DFT results

compound, symmetry, functional, theoretical density [g/cc], E_compound − E_competing phases [meV per atom]
Bi2PoTeSe, P2/m, r2SCAN+D4, 8.17, -5